Computed values

When BaCuSi2O6 in I41/acd is calculated with r2SCAN shifted to the HSE06 gap, the n(E ⊥ c) at 589 nm is 1.70 and the index of refraction for c-polarized light (589 nm) is 1.65.
We ran r2SCAN shifted to the HSE06 gap on Cu₂ZnB₂O₆ in P2₁/c and found that its refractive index at 589 nm in a direction 28° from the a axis is 1.69, its refractive index (589 nm, 34° from c) is 1.93 and its index of refraction along b at a wavelength of 589 nm is 1.97.
When LiNbO3-type PbZnO₃ is calculated with r2SCAN shifted to the HSE06 gap, the n(E ⊥ c) at 589 nm is 2.76 and the index of refraction for c-polarized light (589 nm) is 2.73.
When Na2PbP2O7 in P-1 is calculated with r2SCAN shifted to the HSE06 gap, the refractive index (589 nm, 25° from c) is 1.73, the refractive index at 589 nm in a direction 26° from the a axis is 1.74 and the real part of the refractive index at 589 nm with the electric field 41° off the b axis is 1.75.
When strontium cobalt tantalum oxide (Sr₃Co₂TaO₉) in C2 is calculated with r2SCAN+U shifted to the HSE06 gap, the refractive index at 589 nm in a direction 29° from the a axis is 1.84, the index of refraction along b at a wavelength of 589 nm is 2.90 and the refractive index (589 nm, 30° from c) is 3.19.
When KPdCl3 in C2/m is calculated with r2SCAN+rVV10 shifted to the HSE06 gap, the refractive index at 589 nm in a direction 36° from the a axis is 1.59, the refractive index (589 nm, 48° from c) is 1.92 and the index of refraction along b at a wavelength of 589 nm is 1.98.
When calcium aluminum nitride (Ca₃Al₂N₄) in P2₁2₁2₁ is calculated with r2SCAN shifted to the HSE06 gap, the refractive index na at 589 nm is 2.31, the index of refraction along b at a wavelength of 589 nm is 2.29 and the index of refraction for c-polarized light (589 nm) is 2.28.
When CaMgSbI in R-3m is calculated with r2SCAN+rVV10 shifted to the HSE06 gap, the n(E ⊥ c) at 589 nm is 2.81 and the index of refraction for c-polarized light (589 nm) is 2.73.
When C₂₄H₂₀Mn₃N₁₀O₁₀ in P1̄ is calculated with r2SCAN+rVV10 shifted to the HSE06 gap, the refractive index at 589 nm in a direction 24° from the a axis is 1.59, the real part of the refractive index at 589 nm with the electric field 34° off the b axis is 1.84 and the refractive index (589 nm, 59° from c) is 2.06.
When disodium dimolybdate in P1̄ is calculated with r2SCAN shifted to the HSE06 gap, the refractive index (589 nm, 28° from c) is 1.77, the refractive index at 589 nm nearly normal to the ac plane is 1.86 and the refractive index at 589 nm in a direction 18° from the a axis is 1.88.
When K3Pm2TmSe6 in C2/m is calculated with r2SCAN+rVV10 shifted to the HSE06 gap, the n(589 nm, E ⊥ ab) is 2.31, the index of refraction along b at a wavelength of 589 nm is 2.50 and the refractive index na at 589 nm is 2.50.
We ran r2SCAN+rVV10 shifted to the HSE06 gap on Rb₅SbO₄Br₂ in Amm2 and found that its refractive index na at 589 nm is 1.69, its index of refraction along b at a wavelength of 589 nm is 1.68 and its index of refraction for c-polarized light (589 nm) is 1.70.
We ran r2SCAN shifted to the HSE06 gap on FrCaAsO₄ in P2₁/m and found that its index of refraction along b at a wavelength of 589 nm is 1.69, its refractive index (589 nm, 35° from c) is 1.69 and its refractive index at 589 nm in a direction 17° from the a axis is 1.72.
When ThPaV2O8 in I-4 is calculated with r2SCAN+U shifted to the HSE06 gap, the n(E ⊥ c) at 589 nm is 2.46 and the index of refraction for c-polarized light (589 nm) is 2.49.
When Rb₂Nb₃O₅Cl₇ in C2/c is calculated with r2SCAN shifted to the HSE06 gap, the index of refraction for c-polarized light (589 nm) is 1.98, the index of refraction along b at a wavelength of 589 nm is 2.00 and the RI (589 nm, ⊥ bc plane) is 2.07.
When C₈H₁₆BrCoN₄O₅ in P2₁/m is calculated with r2SCAN+rVV10 shifted to the HSE06 gap, the refractive index at 589 nm in a direction 35° from the a axis is 1.63, the refractive index (589 nm, 38° from c) is 1.86 and the index of refraction along b at a wavelength of 589 nm is 1.97.